Within r²SCAN+D4, α-germanium telluride (R3m) is found to have a density of 5.94 g/cm³ and an energy above competing phases of 20 meV/atom. Experimentally, it has a density of 6.19 g/cm³ (298 K).
Within r²SCAN+U, NiAl2GeO6 (R3) is found to have an energy of formation of -2.49 eV/atom.